- BaPtZnIn(11-20) surface (No. 160), film thickness 6.7 Å: DFT (PBEsol) surface energy 0.8 J/m2
- VAu(100) surface (No. 11), film thickness 10.9 Å: HISS (remark: doubtful: it includes the strain energy of another functional's geometry) surface energy 1.4 J/m2
- NiCuSb2(11-20) surface (No. 164), film thickness 14.2 Å: MACE-MPA-0 (machine-learned potential) surface energy 0.7 J/m2
- LaZn2GaGe (Imm2), (100) surface, 8.5 Å film: r2SCAN meta-GGA surface energy 1.0 J/m2
- MgAgBi(110) surface (No. 216), film thickness 21.1 Å: HSEsol (remark: doubtful: it includes the strain energy of another functional's geometry) surface energy 0.6 J/m2
- MgYAuCu(110) surface (No. 216), film thickness 9.5 Å: SevenNet-0 (machine-learned potential) surface energy 0.8 J/m2
- Cs2PdH2 (Pnnm), (001) surface, 13.6 Å film: r2SCAN meta-GGA surface energy 0.2 J/m2
- TaCrAlC (P-6m2), (11-20) surface, 4.5 Å film: PET-OMat-S (machine-learned potential) surface energy 2.5 J/m2
- AuAg(001) surface (No. 74), film thickness 10.1 Å: DFT (PBEsol) surface energy 1.2 J/m2
- PdAgF4(100) surface (No. 12), film thickness 10.7 Å: r2SCAN meta-GGA (remark: doubtful: it includes the strain energy of another functional's geometry) surface energy 0.2 J/m2
- Mg2LaSnGe(100) surface (No. 107), film thickness 11.0 Å: DFT (PBEsol) surface energy 1.1 J/m2
- CaRhSb2(11-20) surface (No. 160), film thickness 4.3 Å: mBEEF (remark: doubtful: it includes the strain energy of another functional's geometry) surface energy 0.8 J/m2
- Zr4AuAg(110) surface (No. 123), film thickness 9.2 Å: HSE06 hybrid DFT (remark: doubtful: it includes the strain energy of another functional's geometry) surface energy 1.9 J/m2
- TiMn2Ga5(100) surface (No. 139), film thickness 9.5 Å: MACE-MPA-0 (machine-learned potential) surface energy 1.3 J/m2
- Pu2TaRh9(0001) surface (No. 164), film thickness 6.8 Å: DFT-LDA surface energy 2.2 J/m2
- Ti6Bi2N(0001) surface (No. 164), film thickness 4.8 Å: vdW-DF2 (remark: doubtful: it includes the strain energy of another functional's geometry) surface energy 1.1 J/m2